First-principles data

At the DFT (r2SCAN) level, the (001) V8GaC4 surface (space group #12) shows an electron work function of 4.12 eV.
According to hybrid DFT (HSE06), BeV2O6 (space group #153) has a theoretical E_gap of 3.87 eV.
At the DFT (r2SCAN) level, MoFe3Al6Si2 (space group #123) (spin-unpolarized) shows a bulk modulus B_0 of 173 GPa.
According to DFT (r2SCAN), Ba3WInP4 (space group #15) has a theoretical density of 5.15 g/cc, an E_hull (compound itself excluded from the hull) of 52 meV/atom, an energy of cohesion of 4.27 eV atom⁻¹ and a DOS at E_F of 0.05 per eV per atom.
According to DFT (r2SCAN), Nb4Mo2AlBi (space group #47) has a bulk modulus B_0 of 180 GPa.
At the hybrid DFT (HSE06) level, Mg2Sc3TiS8 (space group #166) shows an E_form of -1.91 eV atom⁻¹.
At the r²SCAN+rVV10 level, ScVAsSe2 (space group #13) shows an E_form of -1.16 eV atom⁻¹.
According to PBEsol+DMFT at 600 K with a fixed double counting, paramagnetic, Sc5Nb3Fe6Be9Al (space group #160) (double counting: fixed, bands: pbesol, kelvin: 600) has a theoretical paramagnetic-phase band gap from dynamical mean-field theory of 0.0 eV, a DMFT quasiparticle mass enhancement m*/m_b of 1.37, a Sommerfeld constant per formula unit calculated within DMFT of 53.1 mJ/(mol K²), a maximum persistent local magnetic moment along one axis in the paramagnetic state (DMFT) of 0.49 μB and a maximum DMFT instantaneous local moment √⟨m_z²⟩ of 1.86 μB.